Task: estimate the LDA result for a neutral vacancy on the Cu sublattice (V_{Cu}) (site 1 of 2) in Cu₂ZnPbS₄ [I4̄] (32-atom supercell).
Answer: density of states within about 0.4 eV of the Fermi level 0.321 states/eV per atom